Se2S (C2)
functional: rev-vdW-DF2
remark: doubtful: the cell and its end members may not have kept one structure
energy of mixing from S and Se in the P3121 structure: 23.61 meV/atom